When Cs2TlInCl6 (R3m) (2 + 2 superlattice) is calculated with DFT-PBE, the density is 3.713 g/cm³, the average nearest-neighbor distance ⟨d_NN⟩ is 2.881 Å, the cell parameter a is 7.761 Å, the lattice parameter c is 41.03 Å, the average distance between Tl and its 6 nearest neighbours is 3.044 Å and the average distance between In and its 6 nearest neighbours is 2.605 Å.
We ran DFT-PBE on CdHgSSe (P222, no. 16) ((2,2) superlattice) and found that its density is 6.198 g/cm³, its average nearest-neighbor distance ⟨d_NN⟩ is 2.618 Å, its cell parameter a is 6.092 Å, its cell length b is 6.117 Å, its lattice parameter c is 12.20 Å and its average distance between Cd and its 4 nearest neighbours is 2.632 Å.
We ran DFT-PBE on MgCdZn2S3Te (Pmm2) (1 + 1 superlattice) and found that its density is 4.166 g/cm³, its average nearest-neighbor distance ⟨d_NN⟩ is 2.463 Å, its cell parameter a is 4.090 Å, its cell length b is 4.137 Å, its lattice parameter c is 11.57 Å and its average distance between Cd and its 4 nearest neighbours is 2.684 Å.
When Ba2BrClF2 (P2_1/m, no. 11) ((2,2) superlattice) is calculated with DFT-PBEsol, the density is 5.049 g/cm³, the average nearest-neighbor distance ⟨d_NN⟩ is 2.828 Å, the cell parameter a is 7.269 Å, the cell length b is 4.398 Å, the lattice parameter c is 8.805 Å and the β angle of the conventional unit cell is 90.11 deg.
We ran DFT-PBEsol on AsMg3Sb (P2/m, no. 10) ((1,1) superlattice) and found that its density is 3.812 g/cm³, its average nearest-neighbor distance ⟨d_NN⟩ is 2.731 Å, its cell parameter a is 6.939 Å, its cell length b is 4.428 Å, its lattice parameter c is 7.647 Å and its β angle of the conventional unit cell is 90.80 deg.
We ran DFT-PBE on AsIn2Sb (P3m1, no. 156) ((3,3) superlattice) and found that its density is 5.358 g/cm³, its average nearest-neighbor distance ⟨d_NN⟩ is 2.750 Å, its cell parameter a is 4.527 Å, its lattice parameter c is 22.34 Å, its average distance between Sb and its 4 nearest neighbours is 2.834 Å and its average distance between As and its 4 nearest neighbours is 2.727 Å.
We ran DFT-PBEsol on TiTaRu2 (P4/mmm) and found that its density is 12.12 g/cm³, its average nearest-neighbor distance ⟨d_NN⟩ is 2.658 Å, its cell parameter a is 3.063 Å, its lattice parameter c is 6.295 Å and its average distance between Ta and its 14 nearest neighbours is 2.877 Å.
We ran DFT-PBE on CdHgS2 (P3m1, no. 156) ((4,4) superlattice) and found that its density is 5.916 g/cm³, its average nearest-neighbor distance ⟨d_NN⟩ is 2.578 Å, its cell parameter a is 4.218 Å, its lattice parameter c is 27.48 Å, its average distance between Cd and its 4 nearest neighbours is 2.572 Å and its average distance between Hg and its 4 nearest neighbours is 2.590 Å.
When AlAs2Bi2GaIn2 (Pmm2, no. 25) ((2,2) superlattice) is calculated with DFT-PBEsol, the density is 6.237 g/cm³, the average nearest-neighbor distance ⟨d_NN⟩ is 2.611 Å, the cell parameter a is 4.335 Å, the cell length b is 4.413 Å, the lattice parameter c is 24.89 Å and the average distance between Al and its 4 nearest neighbours is 2.621 Å.
When VWSi2C4 (P3m1) (2 + 2 superlattice) is calculated with DFT-PBE, the density is 6.157 g/cm³, the average nearest-neighbor distance ⟨d_NN⟩ is 1.927 Å, the cell parameter a is 3.110 Å, the lattice parameter c is 21.83 Å, the average distance between W and its 4 nearest neighbours is 2.071 Å and the average distance between V and its 4 nearest neighbours is 1.961 Å.
We ran DFT-PBE on FeCoB2 (Pbcm) (2 + 2 superlattice) (remark: not the ground state) and found that its density is 7.196 g/cm³, its average nearest-neighbor distance ⟨d_NN⟩ is 1.976 Å, its cell parameter a is 5.665 Å, its cell length b is 7.349 Å, its lattice parameter c is 3.025 Å and its average distance between Co and its 7 nearest neighbours is 2.117 Å.
When CoFe2NRh (P4/mmm, no. 123) ((2,2) superlattice) is calculated with DFT-PBE, the density is 8.479 g/cm³, the average nearest-neighbor distance ⟨d_NN⟩ is 2.051 Å, the cell parameter a is 3.837 Å, the lattice parameter c is 15.30 Å, the average distance between Co and its 2 nearest neighbours is 2.217 Å and the average distance between Rh and its 2 nearest neighbours is 2.354 Å.
We ran DFT-PBE on AlGaNP (Pm, no. 6) ((3,3) superlattice) and found that its density is 3.746 g/cm³, its average nearest-neighbor distance ⟨d_NN⟩ is 2.056 Å, its cell parameter a is 5.854 Å, its cell length b is 10.57 Å, its lattice parameter c is 6.088 Å and its β angle of the conventional unit cell is 90.01 deg.
We ran DFT-PBEsol on AlAs2Ga2InP2 (Pm, no. 6) ((3,3) superlattice) and found that its density is 4.500 g/cm³, its average nearest-neighbor distance ⟨d_NN⟩ is 2.422 Å, its cell parameter a is 6.928 Å, its cell length b is 4.006 Å, its lattice parameter c is 19.67 Å and its β angle of the conventional unit cell is 90.06 deg.
When AuTi (P-6m2, no. 187) ((3,3) superlattice) is calculated with DFT-PBE, the density is 11.51 g/cm³, the average nearest-neighbor distance ⟨d_NN⟩ is 2.836 Å, the cell parameter a is 2.964 Å, the lattice parameter c is 13.93 Å, the average distance between Au and its 12 nearest neighbours is 2.954 Å and the average distance between Ti and its 12 nearest neighbours is 2.895 Å.
We ran DFT-PBE on PbSSeSn (P4/mmm, no. 123) and found that its density is 6.622 g/cm³, its average nearest-neighbor distance ⟨d_NN⟩ is 3.011 Å, its cell parameter a is 4.258 Å, its lattice parameter c is 6.044 Å and its average distance between S and its 6 nearest neighbours is 3.014 Å.
When KLi2NaTe2 (Pmma, no. 51) ((1,1) superlattice) is calculated with DFT-PBEsol, the density is 3.401 g/cm³, the average nearest-neighbor distance ⟨d_NN⟩ is 2.983 Å, the cell parameter a is 6.556 Å, the cell length b is 6.588 Å, the lattice parameter c is 7.489 Å and the average distance between K and its 9 nearest neighbours is 3.446 Å.
When AlAsBSb (Pm, no. 6) ((3,3) superlattice) is calculated with DFT-PBEsol, the density is 4.749 g/cm³, the average nearest-neighbor distance ⟨d_NN⟩ is 2.257 Å, the cell parameter a is 6.504 Å, the cell length b is 11.50 Å, the lattice parameter c is 6.576 Å and the β angle of the conventional unit cell is 90.03 deg.
When Ag3Au3In2 (P-6m2) is calculated with DFT-r2SCAN, the density is 12.90 g/cm³, the average nearest-neighbor distance ⟨d_NN⟩ is 2.933 Å, the cell parameter a is 5.983 Å, the lattice parameter c is 4.751 Å and the average distance between In and its 12 nearest neighbours is 2.968 Å.
We ran DFT-PBEsol on B2CdLi (P-3m1, no. 164) ((2,2) superlattice) and found that its density is 4.836 g/cm³, its average nearest-neighbor distance ⟨d_NN⟩ is 2.009 Å, its lattice parameter c is 6.481 Å and its average distance between Cd and its 3 nearest neighbours is 2.415 Å.
We ran DFT-PBE on Al2BiIn2P2Sb (Pc, no. 7) ((2,2) superlattice) and found that its density is 5.154 g/cm³, its average nearest-neighbor distance ⟨d_NN⟩ is 2.581 Å, its cell parameter a is 7.282 Å, its cell length b is 8.349 Å, its lattice parameter c is 7.167 Å and its β angle of the conventional unit cell is 90.79 deg.
We ran DFT-PBEsol on AlInN2 (Pmc2_1, no. 26) and found that its density is 5.527 g/cm³, its average nearest-neighbor distance ⟨d_NN⟩ is 1.958 Å, its cell parameter a is 3.295 Å, its cell length b is 5.760 Å, its lattice parameter c is 5.376 Å and its average distance between Al and its 4 nearest neighbours is 1.909 Å.
We ran DFT-PBEsol on Co2Ni4PdPt (P2/m, no. 10) ((2,2) superlattice) and found that its density is 11.62 g/cm³, its average nearest-neighbor distance ⟨d_NN⟩ is 2.534 Å, its cell parameter a is 4.384 Å, its cell length b is 2.581 Å, its lattice parameter c is 16.57 Å and its β angle of the conventional unit cell is 94.69 deg.
When BaPbHfSnO6 (P4/mmm) (2 + 2 superlattice) is calculated with DFT-r2SCAN, the density is 8.726 g/cm³, the average nearest-neighbor distance ⟨d_NN⟩ is 2.224 Å, the cell parameter a is 4.131 Å, the lattice parameter c is 16.45 Å, the average distance between Sn and its 6 nearest neighbours is 2.059 Å and the average distance between Hf and its 6 nearest neighbours is 2.066 Å.
We ran DFT-PBE on PbSSnTe (Pm, no. 6) ((2,2) superlattice) and found that its density is 6.247 g/cm³, its average nearest-neighbor distance ⟨d_NN⟩ is 2.853 Å, its cell parameter a is 4.580 Å, its cell length b is 4.360 Å, its lattice parameter c is 12.95 Å and its β angle of the conventional unit cell is 93.13 deg.
We ran rev-vdW-DF2 on CGe (P-6m2, no. 187) and found that its density is 4.475 g/cm³, its average nearest-neighbor distance ⟨d_NN⟩ is 1.866 Å, its cell parameter a is 3.232 Å, its lattice parameter c is 6.943 Å and its average distance between Ge and its 3 nearest neighbours is 1.866 Å.
We ran DFT-PBEsol on ScAlN2 (I41/amd) and found that its density is 4.191 g/cm³, its average nearest-neighbor distance ⟨d_NN⟩ is 2.037 Å, its cell parameter a is 4.355 Å, its lattice parameter c is 8.352 Å and its average distance between Al and its 6 nearest neighbours is 2.116 Å.
We ran DFT-PBE on BiNa2S3SbSe (Imm2, no. 44) ((1,1) superlattice) and found that its density is 4.760 g/cm³, its average nearest-neighbor distance ⟨d_NN⟩ is 2.801 Å, its cell parameter a is 5.662 Å, its cell length b is 5.728 Å, its lattice parameter c is 11.87 Å and its average distance between Bi and its 6 nearest neighbours is 2.855 Å.
We ran DFT-PBE on MgVAsP (P-3m1) (4 + 4 superlattice) and found that its density is 4.386 g/cm³, its average nearest-neighbor distance ⟨d_NN⟩ is 2.531 Å, its cell parameter a is 3.472 Å, its lattice parameter c is 26.29 Å, its average distance between As and its 7 nearest neighbours is 2.707 Å and its average distance between P and its 7 nearest neighbours is 2.581 Å.
When AlAsInN (Pmm2, no. 25) is calculated with DFT-PBE, the density is 5.094 g/cm³, the average nearest-neighbor distance ⟨d_NN⟩ is 2.142 Å, the cell parameter a is 3.270 Å, the cell length b is 4.057 Å, the lattice parameter c is 5.668 Å and the average distance between Al and its 2 nearest neighbours is 1.895 Å.
When TiSiGe2 (P-4m2) is calculated with DFT-PBE, the density is 3.878 g/cm³, the average nearest-neighbor distance ⟨d_NN⟩ is 2.460 Å, the cell parameter a is 3.929 Å, the lattice parameter c is 6.136 Å and the average distance between Ti and its 4 nearest neighbours is 2.562 Å.
We ran DFT-PBE on CuPt-ordered AlInP2 (R3m, no. 160) and found that its density is 3.599 g/cm³, its average nearest-neighbor distance ⟨d_NN⟩ is 2.427 Å, its cell parameter a is 4.048 Å, its lattice parameter c is 19.87 Å and its average distance between Al and its 4 nearest neighbours is 2.426 Å.